{"compound": "AlMoB4", "space_group": "P6/mmm", "method": "r2SCAN", "out-of-plane (c-axis) ρλ product [10⁻¹⁶ Ω m²]": 8.800}
{"compound": "Zn6CuZr2", "space_group": "P6/mmm", "method": "HSE06", "mean density of states in a window of roughly ±0.2 eV centred on EF [states/eV per atom]": 0.384}